{"formula": "ScHf2Ru3Si3", "sg": "Amm2", "xc": "r²SCAN+rVV10", "degree of current spin polarization (negative when minority-spin dominated) [%]": 0.0, "root-mean-square band velocity at EF [10⁵ m/s]": 5.88, "ħω_p (minimum over directions) [eV]": 1.46, "ρ × λ [10⁻¹⁶ Ω m²]": 20.0, "resistivity × electron MFP, best axis [10⁻¹⁶ Ω m²]": 7.7, "ρλ along the worst axis [10⁻¹⁶ Ω m²]": 117.8}
{"formula": "hexagonal Ca3Co(CN)3", "sg": "P6_3/m, hexagonal", "xc": "HSE06", "calculated band gap Eg [eV]": 1.68}
{"formula": "rhombohedral Ba2SrUO6", "sg": "R-3, rhombohedral", "xc": "r²SCAN+rVV10", "total magnetic moment per atom [μB per atom]": 0.00}
{"formula": "monoclinic AgCdGaTe3", "sg": "Cm, monoclinic", "xc": "HSE06+D3", "ΔEf [eV per atom]": -0.34}